We ran r2SCAN on r2SCAN+rVV10 geometries on a surface Al atom (bonded to 6 Al, and to C of the adsorbate; 0.6 Å above the adsorbate-free surface's top heavy atom) beside reacted ZnEt2 (split into C2H5Zn (on Al) and C2H5 (on Al)) on bare (111)-oriented aluminum surface (coverage 0.91 per nm²) (remark: other products may be lower) and found that its Bader charge of Al (ground state) is 0.98 e and its Bader charge of Al (with the core hole, counting its charge) is -0.23 e. We ran PBEsol on a 6-atom Zn cluster on Si(111), with one H on each top Si atom (lowest form found, unreacted with the surface) (remark: the same calculation in r2SCAN+rVV10 missed its lab check; a larger cell may hold a lower, longer shape; rests on an intact structure that is metastable against reacting with the surface) and found that its binding energy per atom against isolated adatoms (positive if bound) is 0.41 eV, its energy to detach one atom as an isolated adatom is 0.64 eV, its energy per atom relative to the bulk metal is 1.10 eV, its binding energy per atom against free atoms (positive if bound) is 0.48 eV, its energy to split into adsorbed clusters of 4 and 2 atoms is 0.80 eV and its energy to split into adsorbed clusters of 3 and 3 atoms is 0.95 eV.